Simulation summary

When IrCuS₄ (Cmmm, no. 65) is calculated with hybrid DFT (HSE06) (remark: doubtful: it relaxed to a cell whose proportions differ from the given one's by over 8%), the density of states within about 0.2 eV of the Fermi energy is 0.597 states/eV per atom.
When Ta₁₁Cr (Cmmm, no. 65) is calculated with MACE-MPA-0 (machine-learned potential), the lowest zone-centre optic mode frequency (negative when imaginary) is 75.15 cm^-1.